DFT results

crystal	symmetry	system	theory	remark	result
Al2O3 on In0.5Ga0.5As(001) (As-term.)	-	Ga atom (bonded to 4 As at 2.48 to 2.50 Å; 8.4 Å into the In0.5Ga0.5As from the interface) in a stack	r²SCAN ΔSCF on HSE06 geometries	atoms' shifts narrowly missed their lab check; one small model of the interface; the alloy is an ordered stand-in	Ga 2p core-level shift with respect to the mean binding energy in the In0.5Ga0.5As interior 0.01 eV
low-density amorphous InGaZnO4 (4.75 g/cm³)	-	Ga atom (neighbours O at 1.84, 1.85 and 1.86 Å; H at 1.54 Å; nearest metal Zn at 2.75 Å; 1.54 Å from the defect) at an O vacancy holding one H (charge -1; as H on metal; the missing O was bonded to 1 In, 1 Ga and 1 Zn; nearest metals In at 1.7 Å, Zn at 1.8 Å, Ga at 2.3 Å, In at 3.7 Å and In at 4.2 Å)	r²SCAN ΔSCF	not checked against measurements; a learned potential made the glass; metals trap two of the electrons, and in HSE06 such forms are almost never as stable as charge +1; without the cell's charged background, about 0.2 eV higher per unit of positive charge	Ga 2p binding energy relative to the average for gallium in the defect-free film -0.57 eV
a-InGaZnO (In:Ga:Zn = 2:1:1)	-	Ga atom (neighbours O at 1.81, 1.86, 1.87 and 1.89 Å; nearest metal Ga at 2.98 Å), defect-free quenched configuration #4	HSE06 ΔSCF on r²SCAN geometries	not checked against measurements; a learned potential made the glass	Ga 2p binding energy relative to the average for gallium in the defect-free film -0.06 eV
amorphous In-Ga-Zn oxide (In:Ga:Zn = 3:1:2)	-	Ga atom (with a share of the trapped electrons; neighbours O at 1.82, 1.94 and 1.96 Å; nearest metal Zn at 2.42 Å; 1.76 Å from the defect) at an O vacancy (charge 0; the missing O was bonded to 1 In, 1 Ga and 2 Zn; nearest metals Ga at 1.8 Å, Zn at 1.9 Å, Zn at 2.4 Å, In at 2.5 Å and In at 3.4 Å)	HSE06 ΔSCF on r²SCAN geometries	not checked against measurements; a learned potential made the glass	Ga 2p binding energy relative to the average for gallium in the defect-free film -0.63 eV
amorphous InGa3Zn2O8 with an amorphous Al2O3 overlayer	-	Ga atom (bonded to 4 O at 1.85 to 2.00 Å; 1.8 Å from the defect's centre; 0.8 Å into the amorphous Al2O3 from the interface) at an O vacancy with added 2 H (charge +4; 0.7 Å into the amorphous InGa3Zn2O8 from the interface) in a stack	PBEsol ΔSCF on HSE06 geometries	atoms' shifts narrowly missed their lab check; one small model of the interface; includes a wider rearrangement of the stack; the passivant doesn't stay bonded at the defect	Ga 2p BE shift vs. the same atom without the defect 1.10 eV; contribution of initial-state effects to the gallium 2p XPS shift compared with the same atom without the defect 1.18 eV; final-state component of the Ga 2p CLS vs. the same atom in the defect-free cell -0.08 eV
amorphous In-Ga-Zn oxide (In:Ga:Zn = 1:3:2)	-	Ga atom (neighbours O at 1.83, 1.88 and 1.89 Å; H at 1.58 Å; nearest metal Ga at 2.99 Å; 1.58 Å from the defect) at an O vacancy holding two H (charge 0; as two H on metals; the missing O was bonded to 2 Ga and 1 Zn; nearest metals Ga at 1.7 Å, Zn at 2.0 Å, Ga at 2.0 Å, Ga at 3.1 Å and In at 3.4 Å)	r²SCAN ΔSCF	not checked against measurements; a learned potential made the glass	Ga 2p binding energy relative to the average for gallium in the defect-free film -0.19 eV
a-GaZnO (Ga:Zn = 2:1)	-	Ga atom (with a share of the trapped electrons; neighbours O at 1.85, 1.87 and 1.98 Å; nearest metal Ga at 2.60 Å; 1.66 Å from the defect) at an O vacancy (charge 0; the missing O was bonded to 2 Ga and 1 Zn; nearest metals Ga at 1.5 Å, Ga at 1.7 Å, Zn at 2.2 Å, Ga at 3.2 Å and Ga at 3.3 Å)	LAK ΔSCF on r²SCAN geometries	not checked against measurements; a learned potential made the glass	Ga 2p binding energy relative to the average for gallium in the defect-free film -0.37 eV
monoclinic Ga2O3	-	interstitial H paired with interstitial H (H_i–H_i), charge 0, atom: Ga with 6 O at 1.93 to 2.05 Å, 2.4 Å from the defect	PBEsol ΔSCF on r²SCAN geometries	such values missed their lab check, which had only other elements	Ga 2p core-level shift relative to the same site in the perfect crystal 0.07 eV; Ga 2p binding energy minus its site-averaged value in the defect-free lattice 0.00 eV
amorphous Ga-Zn oxide (Ga:Zn = 5:1)	-	Ga atom (neighbours O at 1.85, 1.85 and 1.91 Å; H at 1.55 Å; nearest metal Ga at 2.73 Å; 1.55 Å from the defect) at interstitial H (charge -1; as H on metal; nearest metals Ga at 1.5 Å, Ga at 2.0 Å, Ga at 3.2 Å, Zn at 3.3 Å and Ga at 3.6 Å)	r²SCAN ΔSCF	not checked against measurements; a learned potential made the glass; usually not the lowest form at this charge; includes a lasting rearrangement of the glass; without the cell's charged background, about 0.2 eV higher per unit of positive charge	Ga 2p binding energy relative to the average for gallium in the defect-free film -0.01 eV
zinc-blende GaP	F-43m, #216	Cl substituting for P (ClP), charge +2, atom: Ga with 3 P at 2.31 Å and 1 Cl at 2.68 Å, 2.7 Å from the defect	r²SCAN ΔSCF	such values missed their lab check, which had only other elements	Ga 2p binding energy shift with respect to the pristine bulk 1.18 eV; initial-state contribution to the Ga 2p core-level shift relative to the perfect crystal 1.12 eV; final-state term of the Ga 2p CLS (referenced to the defect-free bulk) 0.06 eV
amorphous InGa3Zn2O8 with an amorphous HfO2 overlayer	-	Ga atom (bonded to 4 O at 1.84 to 1.87 Å; 3.9 Å into the amorphous InGa3Zn2O8 from the interface) in a stack	PBEsol ΔSCF on HSE06 geometries	atoms' shifts narrowly missed their lab check; one small model of the interface	Ga 2p core-level shift with respect to the mean binding energy in the a-InGa3Zn2O8 interior -0.41 eV; initial-state contribution to the Ga 2p core-level shift relative to the mean line inside the amorphous InGa3Zn2O8 -0.41 eV; final-state contribution to the Ga 2p core-level shift relative to the mean line inside the amorphous InGa3Zn2O8 0.00 eV
a-InGaZnO (In:Ga:Zn = 2:1:2)	-	Ga atom (neighbours O at 1.81, 1.82, 1.86 and 1.91 Å; nearest metal Ga at 3.20 Å), defect-free quenched configuration #1	LAK ΔSCF on r²SCAN geometries	not checked against measurements; a learned potential made the glass	Ga 2p binding energy relative to the average for gallium in the defect-free film 0.29 eV
CuAu-I ordered InGaAs2	-	As antisite on the In site (AsIn), In and Ga in alternate (001) planes (the real alloy is mostly random), charge +2, atom: Ga with 4 As at 2.45 to 2.57 Å, 4.2 Å from the defect	r²SCAN ΔSCF	such values missed their lab check, which had only other elements; one k-point can split like atoms by about 0.3 eV	Ga 2p binding energy shift with respect to the pristine bulk 0.47 eV; initial-state contribution to the Ga 2p core-level shift relative to the perfect crystal 0.49 eV; final-state term of the Ga 2p CLS (referenced to the defect-free bulk) -0.02 eV
amorphous In-Ga-Zn oxide (In:Ga:Zn = 1:1:2)	-	Ga atom (with a share of the trapped electrons; neighbours O at 1.91, 1.91 and 2.02 Å; nearest metal In at 2.86 Å; 1.4 Å from the defect) at an O vacancy (charge 0; the missing O was bonded to 1 In, 1 Ga and 1 Zn; nearest metals Ga at 1.4 Å, In at 1.8 Å, Zn at 2.4 Å, Zn at 3.2 Å and Zn at 3.3 Å)	LAK ΔSCF on r²SCAN geometries	not checked against measurements; a learned potential made the glass	Ga 2p binding energy relative to the average for gallium in the defect-free film -0.45 eV
a-InGaO (In:Ga = 2:1)	-	Ga atom (neighbours O at 1.82, 1.83, 1.86 and 1.90 Å; nearest metal Ga at 3.12 Å), defect-free quenched configuration #1	LAK ΔSCF on r²SCAN geometries	not checked against measurements; a learned potential made the glass	Ga 2p binding energy relative to the average for gallium in the defect-free film 0.23 eV
a-InGaZnO (In:Ga:Zn = 1:4:1)	-	nearest metal to an H on metal at an O vacancy holding one H (charge +1)	LAK ΔSCF on r²SCAN geometries	not checked against measurements; a learned potential made the glass; without the cell's charged background, about 0.2 eV higher per unit of positive charge	avg. ΔBE(Ga 2p) (5 Ga sites, vs. mean Ga BE of the defect-free film) 0.07 eV; lowest Ga 2p chemical shift from the mean gallium binding energy in the defect-free film (5 sites where the atom is gallium) -0.34 eV; Ga 2p chemical shift with respect to the average Ga 2p binding energy in the defect-free film, highest of 5 sites where that atom is gallium 0.67 eV
wurtzite GaN	P63mc, #186	Ti substituting for Ga (TiGa), charge +1, atom: Ga with 4 N at 1.94 to 1.99 Å, 3.2 Å from the defect	PBEsol ΔSCF on r²SCAN geometries	such values missed their lab check, which had only other elements	Ga 2p binding energy shift with respect to the pristine bulk 0.46 eV
amorphous In-Ga-Zn oxide (In:Ga:Zn = 1:2:1)	-	Ga atom (neighbours O at 1.81, 1.85, 1.89 and 1.90 Å; nearest metal Zn at 3.04 Å; 3.02 Å from the defect) at interstitial H (charge +1; as a hydroxyl; nearest metals Zn at 2.3 Å, Ga at 2.5 Å, In at 2.7 Å, Zn at 2.8 Å and Ga at 3.0 Å)	r²SCAN ΔSCF	not checked against measurements; a learned potential made the glass; includes a lasting rearrangement of the glass; without the cell's charged background, about 0.2 eV higher per unit of positive charge	Ga 2p binding energy relative to the average for gallium in the defect-free film -0.23 eV
amorphous InGaZn4O7 with an amorphous Al2O3 overlayer	-	Ga atom (bonded to 5 O at 1.84 to 2.01 Å; 4.6 Å into the amorphous InGaZn4O7 from the interface) in a stack	r²SCAN ΔSCF on HSE06 geometries	atoms' shifts narrowly missed their lab check; one small model of the interface	Ga 2p core-level shift with respect to the mean binding energy in the a-InGaZn4O7 interior -0.11 eV
SiO2 film on the GaN(1-100) substrate	-	Ga atom (bonded to 1 O at 1.81 Å and 3 N at 1.96 to 1.99 Å; 0.6 Å into the GaN from the interface) in a stack	r²SCAN ΔSCF on HSE06 geometries	atoms' shifts narrowly missed their lab check; one small model of the interface	Ga 2p core-level shift with respect to the mean binding energy in the GaN interior 0.18 eV
a-InGaZnO (In:Ga:Zn = 3:2:1)	-	Ga atom (neighbours O at 1.81, 1.85, 1.90 and 1.90 Å; nearest metal In at 2.95 Å; 3.76 Å from the defect) at an O vacancy (charge +2; the missing O was bonded to 2 In and 2 Ga; nearest metals In at 2.2 Å, Ga at 2.2 Å, Ga at 2.3 Å, In at 2.4 Å and In at 3.0 Å)	r²SCAN ΔSCF	not checked against measurements; a learned potential made the glass; includes a lasting rearrangement of the glass; without the cell's charged background, about 0.2 eV higher per unit of positive charge	Ga 2p binding energy relative to the average for gallium in the defect-free film 0.75 eV
cubic GaAs	-	interstitial N (N_i), charge +1, atom: Ga with 1 N at 1.87 Å and 2 As at 2.35 to 2.36 Å, 1.9 Å from the defect	r²SCAN ΔSCF	such values missed their lab check, which had only other elements; one k-point can split like atoms by about 0.3 eV	Ga 2p binding energy shift with respect to the pristine bulk 0.57 eV; initial-state contribution to the Ga 2p core-level shift relative to the perfect crystal 0.48 eV; final-state term of the Ga 2p CLS (referenced to the defect-free bulk) 0.09 eV